First-principles data

rutile GeO2 (P42/mnm), Hg on Ge's site, charge +1, spin 1/2, about D2h symmetry, nucleus: Hg with 6 O at 2.00 to 2.08 Å, part of the defect and with the most spin
functional: HSE06
remark: the isotropic part lacks core polarization
¹⁹⁹Hg isotropic hyperfine coupling constant A_iso: -1054 MHz
anisotropic ¹⁹⁹Hg hyperfine constant b (A∥ = a + 2b): 140 MHz